First-principles data

Compound	Space group	Theory	Calculated energy gap [eV]
Co₁₀NiPtAl₄	No. 44	N12	0.00